PBEsol+D3(BJ) gives the (100) surface of Ga3Al2As2Sb3 (space group I-4m2) (4.2 Å film) (remark: doubtful: the cells may differ in a second way, such as a distortion that only some of them made, so their differences needn't come from the stated change) an IP of 4.83 eV.
HSE06 hybrid DFT predicts that a neutral missing Tl atom (v_Tl) (site 2 of 2) in Tl2BiAsTe4 (space group P2/m) (32-atom cell) has a calculated maximum gap around the Fermi energy of 0.588 eV and a calculated energy gap between occupied and unoccupied states of 0.000 eV.